According to DFT-r2SCAN, CrSmB4 (space group Pbam, No. 55) has a shear modulus of 201 GPa and an elastic modulus of 450 GPa. At the DFT-r2SCAN level, ZrDy2S5 (space group Pnma, No. 62) shows a shear modulus of 49 GPa and an elastic modulus of 125 GPa. According to DFT-r2SCAN, Cu3CsS3 (space group Cmcm, No. 63) has a shear modulus of 12 GPa and an elastic modulus of 31 GPa. At the DFT-r2SCAN level, RbSeO2F (space group Pnma) shows a shear modulus of 9 GPa and an elastic modulus of 23 GPa. According to DFT-r2SCAN, Co2Sc3Ge3 (space group Cmcm, No. 63) has a shear modulus of 73 GPa and an elastic modulus of 181 GPa. According to DFT-r2SCAN, CdRh2O4 (space group Fd-3m) has a shear modulus of 44 GPa and an elastic modulus of 122 GPa. At the DFT-r2SCAN level, Ba2Nb5O9 (space group P4/mmm) shows a shear modulus of 116 GPa and an elastic modulus of 290 GPa. According to r2SCAN+U, CrAgO4 (space group P-1, No. 2) has a shear modulus of 18 GPa and an elastic modulus of 45 GPa. At the DFT-r2SCAN level, ternary skutterudite Ge3Ir2Se3 (space group R-3) shows a shear modulus of 77 GPa and an elastic modulus of 190 GPa. At the DFT-r2SCAN level, Li4Zn3Ga (space group P-4m2) shows a shear modulus of 36 GPa and an elastic modulus of 87 GPa. At the DFT-r2SCAN level, Bi3Gd2Ca3 (space group P63/mcm, No. 193) shows a shear modulus of 24 GPa and an elastic modulus of 61 GPa. At the r2SCAN+U level, NiGeO3 (space group R3c) shows a shear modulus of 116 GPa and an elastic modulus of 296 GPa. According to DFT-r2SCAN, Pd4Mg (space group I4/m, No. 87) has a shear modulus of 52 GPa and an elastic modulus of 140 GPa. At the DFT-r2SCAN level, MnNb (space group Pm-3m, No. 221) shows a shear modulus of 106 GPa and an elastic modulus of 277 GPa. At the DFT-r2SCAN level, Li2Mg3Ti6O16 (space group P21) shows a shear modulus of 58 GPa and an elastic modulus of 151 GPa. According to r2SCAN+rVV10, Sb4Te3 (space group R-3m, No. 166) has a shear modulus of 22 GPa and an elastic modulus of 54 GPa. According to DFT-r2SCAN, inverse spinel magnesium gallium oxide (space group Imma, No. 74) has a shear modulus of 101 GPa and an elastic modulus of 259 GPa. At the DFT-r2SCAN level, Hf2TiN2 (space group C2/m) shows a shear modulus of 133 GPa and an elastic modulus of 331 GPa. At the DFT-r2SCAN level, Mn2Ta3 (space group P4/mmm, No. 123) shows a shear modulus of 112 GPa and an elastic modulus of 291 GPa. At the DFT-r2SCAN level, Al7YN8 (space group Cm, No. 8) shows a shear modulus of 93 GPa and an elastic modulus of 240 GPa. According to DFT-r2SCAN, Nd4SrSi3O13 (space group P63, No. 173) has a shear modulus of 63 GPa and an elastic modulus of 163 GPa. At the r2SCAN+rVV10 level, PrCu2Si2 (space group I4/mmm) shows a shear modulus of 81 GPa and an elastic modulus of 199 GPa. According to DFT-r2SCAN, Al3LaSrO7 (space group Cmm2, No. 35) has a shear modulus of 59 GPa and an elastic modulus of 151 GPa. According to r2SCAN+rVV10, Ni3GeH (space group Pm-3m, No. 221) has a shear modulus of 67 GPa and an elastic modulus of 182 GPa. At the DFT-r2SCAN level, AlNaS2 (space group I-42d, No. 122) shows a shear modulus of 14 GPa and an elastic modulus of 38 GPa. At the r2SCAN+D4 level, zirconium monoboride (ZrB) (space group R-3m, No. 166) shows a shear modulus of 93 GPa and an elastic modulus of 235 GPa. According to DFT-r2SCAN, ordered Cd0.5Zn0.5S (space group P-4m2, No. 115) has a shear modulus of 24 GPa and an elastic modulus of 65 GPa. At the DFT-r2SCAN level, Sc3Co2Si3 (space group Cmcm) shows a shear modulus of 86 GPa and an elastic modulus of 211 GPa. According to DFT-r2SCAN, Pt3Cd2In2 (space group R-3m) has a shear modulus of 40 GPa and an elastic modulus of 109 GPa. According to DFT-r2SCAN, Ca2(O2)Cl2 (space group C2/m) has a shear modulus of 12 GPa and an elastic modulus of 29 GPa. At the r2SCAN+D4 level, Sb4S3 (space group Pnma, No. 62) shows a shear modulus of 6 GPa and an elastic modulus of 15 GPa. According to r2SCAN+rVV10, ScTeS (space group Cmcm, No. 63) has a shear modulus of 26 GPa and an elastic modulus of 67 GPa.